MgCu2SiTe4 (I-42m) was studied in r2SCAN meta-GGA, where its lattice constant a equals 6.138 Å and its c-axis lattice parameter equals 11.80 Å.